Simulation summary

At the r²SCAN+rVV10 level, zinc blende GaN co-doped with 25% Be and 25% Sn on the cation sites (stress-free, one quasi-random Ga24Be12Sn12N48 cell) shows a mean net Bader charge of Ga of 1.63 e, a mean net Bader charge of Sn of 2.00 e, a mean net Bader charge of Be of 1.73 e and a mean net Bader charge of N of -1.75 e.
At the HSE06-D3//r²SCAN+rVV10 level, HBr on a suspended single layer of MoSe2 (coverage 0.66 per nm², intact) (remark: not checked against measurements) shows an adsorbate binding energy Eb (more negative = stronger binding) of -0.29 eV.
At the r²SCAN on r²SCAN+rVV10 geometries level, a Cl atom (bonded to Ga of the surface) of reacted Si2Cl6 (split into Cl5Si2 (on As) and Cl (on Ga)) on clean In0.5Ga0.5As(110) (coverage 0.69 per nm²) (remark: the alloy is an ordered stand-in; other products may be lower) shows a Bader charge on Cl in the ground state of -0.62 e, a Bader charge on Cl in the core-hole state, including the charge of the hole of 0.05 e and a ΔN_Bader of the adsorbate (core-hole state minus ground state, overestimates charge transfer) of 0.24.
At the HSE06 level, the Cl-on-S defect at an inner S position in a single layer of TiS3 in vacuum shows a favored charge state with the Fermi energy at the gap centre of 1 e, a maximum stable charge state of 1 e and a lower limit of the stable charge-state range of 0.00 e.
At the r²SCAN on HSE06 geometries level, Ca on Hf's site next to N on O's site in monoclinic HfO2 (P21/c) (charge 0, spin 1/2, on the O site with 3 Hf at a mean 2.08 Å, about C1 symmetry) shows a total calcium spin population of 0.03 electrons, a total hafnium spin population of 0.00 electrons, a total nitrogen spin population of 0.70 electrons and a total oxygen spin population of 0.27 electrons.
At the rev-vdW-DF2 level, CH3 on the Al-terminated (110) surface of Al3Ti precovered with 15.0 F/nm² (1.4 nm² cell) (remark: the surface itself rearranges; the layer rearranges into a lower form than its reference; may include a further rebuilding of the surface) shows a shortest C–Al bond length between adsorbate and surface of 1.94 Å and a C–H bond length in the adsorbate of 1.10 Å.
According to HSE06 on r²SCAN geometries, an In atom (neighbours O at 2.13, 2.14, 2.14, 2.15, 2.21 and 2.45 Å; nearest metal Zn at 3.02 Å; 3.59 Å from the defect) at an O vacancy (charge +1; the missing O was bonded to 3 Ga; nearest metals Ga at 1.8 Å, Ga at 1.9 Å, Ga at 2.2 Å, Zn at 2.8 Å and Ga at 3.5 Å) in amorphous In-Ga-Zn oxide (In:Ga:Zn = 1:2:1) (remark: not checked against measurements; a learned potential made the glass; this method's Ga and In couplings were 30 to 70% too small in two measured radicals; the isotropic part lacks core polarization; this form is never the stable one in HSE06) has an isotropic hyperfine constant A_iso of ¹¹⁵In of 54.1 MHz, a smallest-magnitude eigenvalue of the In-115 hyperfine matrix of 51.3 MHz, an A_mid(¹¹⁵In) (hyperfine principal value of intermediate magnitude) of 51.8 MHz and a principal value of A(¹¹⁵In) with the largest magnitude of 59.2 MHz.
At the LDA level, wurtzite GaN with Li on 4.17% of the cation sites and Ta on 4.17% of the cation sites (stress-free, one quasi-random Ga44Li2Ta2N48 cell, uniform polarization reversal through the layered hexagonal structure) (remark: not checked against measurements) shows a ferroelectric switching barrier of 377.8 meV per formula unit, an energy difference between the reversed and initial states at fixed dopant positions of 2.7 meV per formula unit and a Ps along c (ΔP/2) of 134.5 μC/cm2.
At the LAK level, O interstitial in a TiN(001)/amorphous Al2O3/TiN(001) stack (2.1 Å inside the electrode from interface 1, 8.6×10¹³ per cm²) (remark: one site in one model; the defect moves or rebonds away from this site) shows a Q_Bader(O) of -1.47 e.
At the r²SCAN+rVV10 level, the reaction HF(g) → HF(surface, split or whole) on fluorinated anatase TiO2(101), with 5.2 terminal F and 5.2 bridging F per nm², after adsorbing 1.7 HF per nm² (1.16 nm² cell) (remark: not checked against measurements; a rebuilt layer, which a real surface needn't reach) shows a mean energy of reaction for building up this coverage from zero of -0.59 eV and an average reaction energy from 0.9 per nm² to this coverage of -0.94 eV.
At the rev-vdW-DF2 level, the band of the antisymmetric N-H stretch of NH2 bonded to Si (one mode per cell) at the reacting site after the step N-H* + HfI4 → N-HfI3* + HI on β-Si3N4(0001) with 6.0 NH2 and 6.0 NH per nm² (1.5 nm² cell) (remark: not checked against measurements; the product may have lower forms) shows an IR intensity per cell with the field normal to the surface of 1.2 km/mol.
According to rev-vdW-DF2, Co in place of one Ru atom in the top plane of the Ru(10-10) surface has a height of the cobalt atom over the uppermost atoms of the pristine surface of -0.11 Å, an off-site displacement of Co of 0.11 Å, a shortest Co–Ru distance of 2.53 Å, a QTAIM charge of Co of 0.09 e and a maximal displacement magnitude among host atoms of 0.03 Å.
At the r²SCAN+rVV10 level, the band of the bend of SiH bonded to three Si (2 modes per cell) at the reacting site after the step SbH3(g) → SbH2* + H* (at the two atoms of one dimer (bare Si and bare Si)) on pristine Si(001)(2×1) (2.4 nm² cell) (remark: not checked against measurements; the product may have lower forms) shows an IR intensity per cell with the field normal to the surface of 0.5 km/mol.
According to harmonic transition-state theory on rev-vdW-DF2, the release of adsorbed cyclopentadienyl and SiH3 from cyclo[CH(SiH3)CHCHCHCH]* on Si-terminated ZrSi2(021) (axis setting c < a < b) (remark: this method missed its lab check on barriers) has a 200 °C forward rate constant, log10(k/s⁻¹) of 3.8, a 300 °C forward rate constant, log10(k/s⁻¹) of 5.3, a 400 °C forward rate constant, log10(k/s⁻¹) of 6.4, a common logarithm of the rate constant of the back reaction in s⁻¹ per site, at 300 °C and unit coverages of -1.6 and a log10 of the reactive sticking probability at 300 °C of -1.2.
According to HSE06 on r²SCAN geometries, CdTe (F-43m) with Al replacing 3.12% of the Cd atoms (4.5×10²⁰ cm⁻³) (periodic array of neutral dopants, at the undoped r2SCAN+rVV10 lattice, no spin-orbit coupling) (remark: not checked against measurements) has an rms electron–defect scattering matrix element of the dopant multiplied by supercell volume Ω, for q = 0.48 Å⁻¹ at 1.21 eV from the conduction band edge of 92 eV Å³.
At the HSE06 ΔSCF on r²SCAN+rVV10 geometries level, a C atom (in C3H8N; bonded to 3 H and N; one of 2 alike) of reacted Hf(NEtMe)4 (split into C6H16HfN2 (on O and Si) and 2 × C3H8N (on Si)) on dried a-SiO2 slab with a free OH coverage of 1.4 nm⁻² and strained Si exposed at the surface (coverage 0.69 per nm²) (remark: not checked against measurements; one small patch, and a learned potential made the glass; the surface is metastable, as it has a lower form; other products may be lower) shows a C 1s binding-energy shift relative to gas-phase Hf(NEtMe)4 (C bonded to 3 H and N), averaged over 4 atoms of this kind of 0.12 eV.